Computed values

ωB97M-V without VV10//ωB97X-D3(BJ) predicts that gaseous PH(NEtMe)2 (name: bis(ethylmethylamino)phosphine) (remark: not checked against measurements) has a mean static electronic polarizability of 17.8 Å³.
HSE06 ΔSCF predicts that an O atom (bonded to 1 Si at 1.60 Å and 1 Ga at 1.80 Å with an angle of 118°; 5.2 Å from the defect's centre; 1.1 Å into the amorphous SiO2 from the interface at the Ga face (0001) of GaN) at an O vacancy with added H (charge -1; 0.9 Å into the amorphous SiO2 from the interface at the Ga face (0001) of GaN) in a stack of SiO2 on polar GaN surfaces (remark: atoms' shifts narrowly missed their lab check; one small model of the interface; atoms move off their sites) has a core-level O 1s binding-energy shift (relative to the mean line inside the amorphous SiO2 without the defect) of -1.82 eV.
PBEsol ΔSCF on HSE06 geometries predicts that a Ga atom (bonded to 3 N at 1.98 to 2.10 Å and 1 Ga at 2.67 Å; 1.8 Å from the defect's centre; 1.7 Å into the Al0.25Ga0.75N from the interface at the Ga face (0001) of GaN) at an N vacancy (charge -1; 1.0 Å into the Al0.25Ga0.75N from the interface at the Ga face (0001) of GaN) in a stack of coherent epitaxial film of Al0.25Ga0.75N on the (0001) surface of GaN (remark: atoms' shifts narrowly missed their lab check; one small model of the interface; the alloy is an ordered stand-in; includes this model's interface dipole) has a core-level Ga 2p binding-energy shift (relative to the mean line inside the GaN without the defect) of -0.68 eV, an initial-state part of the Ga 2p shift (relative to the mean line inside the GaN without the defect) of -0.19 eV and a final-state (screening) part of the Ga 2p shift (relative to the mean line inside the GaN without the defect) of -0.49 eV.
HSE06 on r2SCAN geometries predicts that an O atom (bonded to 3 Ga; 2.68 Å from the defect) at an O vacancy holding one H (charge +1; as H on metal; the missing O was bonded to 2 Ga and 1 Zn; nearest metals Zn at 1.7 Å, Ga at 1.8 Å, Ga at 3.1 Å, Ga at 3.3 Å and Ga at 3.3 Å) in amorphous ternary oxide containing gallium and zinc in a mole ratio of 2 to 1 (remark: such values missed their lab check; a learned potential made the glass) has a quadrupole coupling C_Q of ¹⁷O of 6.49 MHz.
HSE06-D3(BJ) on r2SCAN+rVV10 geometries predicts that one F atom on free-standing graphene with a six-atom hole (one ring) whose 6 rim atoms each carry one F (where it lands) has a net spin moment of 1 μB.
r2SCAN+rVV10 gives a slab model of the orthorhombic Pca21 ZrO2 (100) surface (free-standing, 6 cation layers) (polar axis c, 1×2 cell, bare, doped with 1 La for Zr and 1 F for O per 51 Å² cell, dopants in the second cation layer) (remark: not checked against measurements; the k-mesh can miss a band edge) an ionisation energy (face near the dopants) of 8.13 eV, an ionisation energy (far face) of 7.58 eV, an electron affinity (face near the dopants) of 4.12 eV, an electron affinity (far face) of 3.57 eV and a calculated band gap (counting any surface states) of 4.01 eV.
hybrid DFT (HSE06) gives H_i near the SiO2/Si0.75Ge0.25(110) interface, Si0.75Ge0.25 strained to Si (2.2 Å into the Si0.75Ge0.25 from interface 1, bonded to 2 Si at charge +1, bonded to 1 Si at charge -1) (remark: one site in one model; this method missed its lab check) an isotropic Si-29 hyperfine coupling of the atom with the most spin (charge state 0) of -351.7 MHz.
RPBE on rescaled rev-vdW-DF2 geometries gives subsurface interstitial F under the Cu(110) surface (1.8 F atoms/nm², most stable site 2.15 to 4.3 Å deep) (remark: the same calculation in rev-vdW-DF2 missed its lab check on pure metals; a whole plane shifted sideways, so it may depend on the slab's size; metastable, as a structure with a displaced host atom lies lower) an absorption energy (F taken from gaseous HF minus ½ H2, negative if exothermic) of 2.81 eV.
PBE0-D3(BJ)/SMD//B3LYP-D4 gives the oxidation of the Ge–Ge bond in the germanium cluster model Ge(OH)2F–GeH3 by HO2⁻ in aqueous solution (3 further explicit waters, etchant at 1 mol/L, multistep oxidation) (remark: this method missed its lab check; ωB97M-V's barriers for Ge and SiGe are far above those from measured etch rates) a Gibbs energy barrier at 25 °C (largest rise from the reactants or any minimum reached first) of 62.4 kJ/mol and a log10 of the Eyring rate per bond in s⁻¹ (25 °C, 1 mol/L of etchant) of 1.9.
r2SCAN on r2SCAN+rVV10 geometries predicts that the reaction Si-O + CH3OH → Si-OCH3 + H-O of one molecule with one Si-O bond in amorphous SiO2 with one OH group per six Si atoms (Si36O75H6 model) (at one 1.61 Å bond picked as typical, with the attacked Si bonded to 4 O, and the leaving O to 2 Si at an angle of 156° to the bond) (remark: the same calculation in r2SCAN+rVV10 missed its lab check on reaction energies; the glass is a bond-switching model) has a reaction energy (from the free gas and the empty glass, negative if favourable) of 1.03 eV.
PBEsol on r2SCAN geometries predicts that one impact of a neutral 35 eV Ar atom on (2×1) O overlayer of 0.5 ML coverage on Mo(110), O in threefold hollows (incident along the normal, aimed at a point 0.1 Å from the highest atom, which is O, on a line that passes 0.10 Å from O 1.1 Å above the top and 1.65 Å from Mo at the top, slab at 0 K, at the moment of the greatest force on the projectile) (remark: not checked against measurements; one trajectory, not a mean) has a potential energy (relative to the slab at rest and the projectile far away) of 15.51 eV.
ωB97X-D3(BJ) predicts that gaseous SeH(OSiMe3)⁻ (doublet, anion of: hydrido(trimethylsiloxo)selenium) has a Hirshfeld charge on the Se atom of -0.29 e, a Hirshfeld charge on the lone H on the central Se of 0.00 e, a Hirshfeld charge on the trimethylsiloxo ligand of -0.71 e, a Hirshfeld spin population on the Se atom of 0.67, a Hirshfeld spin population on the lone H on the central Se of 0.01 and a Hirshfeld spin population on the trimethylsiloxo ligand of 0.32.
HSE06 on r2SCAN geometries predicts that Te on As's site at the Ga core of the Frank partial of vacancy type in GaAs (space group F-43m) (Burgers vector 1/3⟨111⟩, line along ⟨110⟩, fault plane (111), lowest core structure found, one defect per 16.0 Å of line) (remark: the same calculation in r2SCAN missed its lab check in Si; includes the potential of a charged line, which depends on the cell) has a binding energy to the dislocation (positive if they attract, charge +1) of 0.37 eV.
hybrid DFT (HSE06) gives Ga on Al's site next to La on Al's site in alpha-Al2O3 (space group R-3c) (charge +2, spin 1, about C1 symmetry, nucleus: O with 3 Al at 1.87 to 1.99 Å, with the most spin) a principal ¹⁷O hyperfine value (smallest in size) of 24.4 MHz, a principal ¹⁷O hyperfine value (middle in size) of 24.6 MHz, a principal ¹⁷O hyperfine value (largest in size) of -126 MHz and a core-polarization part of the isotropic ¹⁷O hyperfine coupling of 42.4 MHz.
rev-vdW-DF2 predicts that the band of the antisymmetric Mo-Cl stretch of Cl bonded to Mo (one mode per cell) at the reacting site before the step O-MoCl4* + BEt3 → O-MoEtCl3* + BEt2Cl (earlier: MoCl5 binds at O-H and loses Cl as HCl) on α-cristobalite SiO2(101) with 4.9 single silanols per nm² (1.6 nm² cell) (remark: such values missed their lab check in r2SCAN+rVV10; less sure, as it couples to atoms that were held) has a harmonic wavenumber of 420 cm-1.
G0W0@ωB97X-D3(BJ)//ωB97X-D3(BJ) gives gaseous Co(CO)(NO)(N2) (name: carbonyl(dinitrogen)(nitrosyl)cobalt) (remark: not checked against measurements; spin-contaminated) a binding energy of occupied level 1 (counted from the highest, with levels of like energy grouped) of 7.8 eV, a binding energy of occupied level 2 (counted from the highest, with levels of like energy grouped) of 8.0 eV, a binding energy of occupied level 3 (counted from the highest, with levels of like energy grouped) of 8.2 eV, a binding energy of occupied level 4 (counted from the highest, with levels of like energy grouped) of 8.4 eV, a binding energy of occupied level 5 (counted from the highest, with levels of like energy grouped) of 9.0 eV and a binding energy of occupied level 6 (counted from the highest, with levels of like energy grouped) of 9.3 eV.
r2SCAN + T-matrix and Boltzmann transport gives a platinum interstitial in zinc-blende indium phosphide (space group #216) (neutral) (remark: this method missed its lab check; rough, as it's largely extrapolated to long waves; rough, as an atom is too loosely held to be harmonic) a lattice thermal conductivity at 300 K (1e21 defects/cm³) of 3.19 W/(m K).
hybrid DFT (HSE06) predicts that substitutional rhodium on the titanium site in tetragonal strontium titanate (space group #140) (charge +1, spin 1, about C1 symmetry, nucleus: O with 1 Rh at 1.95 Å, 1 Ti at 2.02 Å and 3 Sr at 2.69 to 2.77 Å, 1.95 Å from the atom with the most spin, mean of 2 alike) (remark: some of the distortion may be the host's own) has an isotropic ¹⁷O hyperfine coupling a of -1.83 MHz, an axial ¹⁷O hyperfine coupling b (A∥ = a + 2b) of -5.27 MHz, a quadrupole coupling eQVzz/h of ¹⁷O of -6.83 MHz, a field-gradient asymmetry η of 0.29, a net spin on the atom (in its Voronoi cell) of 0.046 electrons and a net s spin on the atom (in its PAW sphere) of 0.001 electrons.
DFT (r2SCAN) gives hydrogen interstitial near the interface between orthorhombic Hf0.5Zr0.5O2(100) and amorphous Al2O3 (6.5 Å into the orthorhombic Hf0.5Zr0.5O2 from interface 1, bonded to 1 O at charge +1, bonded to 1 Hf + 1 Zr at charge -1) (remark: one site in one model; its depth differs with its charge; the same calculation in HSE06 missed its lab check) a transition level above valence band of orthorhombic Hf0.5Zr0.5O2 (+1/-1) of 3.21 eV.
r2SCAN with HSE06 band edges gives substitutional iron on the hafnium site in monoclinic hafnium oxide (space group #14) (remark: such peaks were too low in GaN; this method missed its lab check on levels) an emission peak if radiative (hole capture at charge -2) of 2.92 eV.
DFT (r2SCAN) predicts that vacancy-compensated Y-doped Pca2₁ HfO2, Y on 6.25% of cation sites and vacancies on 1.56% of O sites (clamped to the polar phase's (001) plane at +1% biaxial strain, in its own lowest orientation, one quasi-random Hf30Y2O63 cell) (remark: not checked against measurements) has a shortest edge of the pseudocubic cell of 5.026 Å, a middle edge of the pseudocubic cell of 5.096 Å and a longest edge of the pseudocubic cell of 5.313 Å.
rev-vdW-DF2 predicts that the band of the N-Si stretch of Si bonded to three C and N (mixed with the Ti-N stretch of N bonded to Si and five Ti; motion of the slab's own bonds; one mode per cell) at the reacting site after the step SiMe3Cl → SiMe3* + Cl* on bare TiN(100) (1.2 nm² cell) (remark: the product may have lower forms) has a mean length of the stretching bonds of 1.780 Å.
r2SCAN with semicore states gives an In atom (bonded to 7 O at 2.08 to 2.38 Å) in amorphous ternary oxide containing indium and gallium in a mole ratio of 2 to 1 (defect-free, quenched sample 8) (remark: such values missed their lab check, which had only other elements; a learned potential made the glass) a quadrupole coupling C_Q of ¹¹⁵In of -254 MHz.
ωB97M-V//ωB97X-D3(BJ) gives the gas-phase dissociation Pt(CO)3(PMe3)⁻ (in loosely held pieces) → Pt(CO)2(PMe3)⁻ + CO (remark: not checked against measurements) a dissociation energy at 0 K of 0.55 eV.
DFT (r2SCAN) gives substitutional carbon on the nitrogen site complexed with substitutional phosphorus on the silicon site in sinoite (disilicon dinitride oxide) (in its lowest form at each charge) (remark: the supercell may bias an open shell's anisotropy; not checked against measurements) a slope of the formation energy with tensile biaxial strain in the (001) plane (charge +1, Fermi level at the valence band top) of 67 meV/% and a slope of the formation energy with tensile strain under uniaxial stress along [100] (charge +1, Fermi level at the valence band top) of 52 meV/%.
r2SCAN ΔSCF on HSE06 geometries gives a Ga atom (bonded to 3 O at 1.91 to 2.00 Å and 1 In at 2.96 Å; 1.6 Å from the defect's centre; 6.6 Å into the amorphous InGaZnO4 from the other interface) at an O vacancy (charge 0; 6.5 Å into the amorphous InGaZnO4 from the interface) in a stack of a-HfO2-coated a-InGaZnO4 (remark: atoms' shifts narrowly missed their lab check; one small model of the interface) a core-level Ga 2p binding-energy shift (relative to the mean line inside the amorphous InGaZnO4 without the defect) of -0.18 eV.
r2SCAN-D4/SMD//B3LYP-D4 predicts that neutral aqueous hydrolysis of TaO(OH)2–OTaO(OH)2 (a cluster mimicking Ta2O5) at the Ta–O bond (no further explicit waters, etchant at 1 mol/L, hydrolysis) (remark: this method missed its lab check; the metal has fewer neighbors than in many solids, so may react far more easily than its film; the metal may hold too few waters; ωB97M-V's barriers on metals are below measured ones; forms with a further bridge, which can be much lower, were left out) has a Gibbs energy barrier at 25 °C (largest rise from the reactants or any minimum reached first) of 46.3 kJ/mol and a log10 of the Eyring rate per bond in s⁻¹ (25 °C, in pure water) of 4.7.
hybrid DFT (HSE06) gives substitutional zirconium on the aluminum site complexed with a vacancy on the aluminum sublattice in wurtzite aluminum nitride (space group #186) (charge +1, spin 3/2, about Cs symmetry, nucleus: Al with 4 N at 1.88 to 1.89 Å, 1.89 Å from the atom with the most spin, mean of 2 alike) (remark: the ground state is unsure; the isotropic part lacks core polarization) a principal ²⁷Al hyperfine value (smallest in size) of -7.54 MHz, a principal ²⁷Al hyperfine value (middle in size) of -8.85 MHz and a principal ²⁷Al hyperfine value (largest in size) of -9.04 MHz.
r2SCAN with a full core hole predicts that an O atom (neighbours Ga at 1.79 Å (which has 4 O), Zn at 1.93 Å (4 O), Zn at 1.95 Å (5 O)) in amorphous In-Ga-Zn-O (In:Ga:Zn = 1:4:1) (defect-free, quenched sample 7, 1 eV broadening, energy scale calibrated to ZnO's measured peak) (remark: such values missed their lab check; a learned potential made the glass) has an onset of the O K-edge absorption (where the cross-section reaches 0.25 Mb) of 532.18 eV, a centroid of the O K-edge absorption (over 528 to 548 eV) of 538.91 eV, a peak energy of the O K-edge absorption (1st of 4 peaks) of 536.8 eV, a peak energy of the O K-edge absorption (2nd of 4 peaks) of 538.8 eV, a peak energy of the O K-edge absorption (3rd of 4 peaks) of 542.2 eV and a peak energy of the O K-edge absorption (4th of 4 peaks) of 545.5 eV.
PBEsol on HSE06 geometries gives substitutional chlorine on the oxygen site complexed with substitutional lanthanum on the zirconium site in monoclinic zirconia (charge -1, spin 1/2, on the O site with 3 Zr at a mean 2.09 Å, about C1 symmetry, nucleus: Zr with 7 O at 2.06 to 2.30 Å, 3.09 Å from the atom with the most spin) (remark: hardly checked against measurements for such a metal; much of the isotropic part may be the PAW potential's error; the isotropic part is numerically unsure by about 3 MHz; the orbital term is left out, and may be large; the isotropic part lacks core polarization) an isotropic ⁹¹Zr hyperfine coupling a of 23.7 MHz.
DFT-PBEsol predicts that vacancy-compensated Zn-doped Pca2₁ Hf0.5Zr0.5O2, Zn on 3.12% of cation sites and vacancies on 1.56% of O sites (clamped to the polar phase's (001) plane at -2% biaxial strain, in its own lowest orientation, one quasi-random Zr16Hf15ZnO63 cell) (remark: not checked against measurements) has an energy relative to the polar Pca21 film of -23.4 meV per formula unit.
r2SCAN with semicore states predicts that an In atom (bonded to 5 O at 2.04 to 2.24 Å) in amorphous In-Ga-Zn oxide (In:Ga:Zn = 3:2:1) (defect-free, quenched sample 6) (remark: such values missed their lab check, which had only other elements; a learned potential made the glass) has a quadrupole coupling C_Q of ¹¹⁵In of -297 MHz.